{"compound": "Fm-3m Ac (110)/R-3c AlF3 (10-14) interface", "method": "r2SCAN+rVV10 with HSE06 band edges", "remark": "this method failed a lab check: a barrier's change between two metals on one substrate", "Schottky barrier to the conduction band [eV]": 2.41, "Schottky barrier to the valence band [eV]": 8.33}